Simulation summary

Q: What does r2SCAN+rVV10 with HSE06 band edges give for R-3m Sb2Te3(0001) on I4/mmm Ca4P2O(001)?
A: The valence offset (film less substrate) is 0.211 eV and the conduction offset (film less substrate) is -1.61 eV.

Q: What does r2SCAN+rVV10 give for the rhombohedral Ti$_{8}$C$_{5}$(0001)/hexagonal Cr$_{2}$AlC(0001) interface?
A: The work of separation is 5.85 J/m², the shortest distance across is 1.89 Å and the contact potential is 0.589 eV.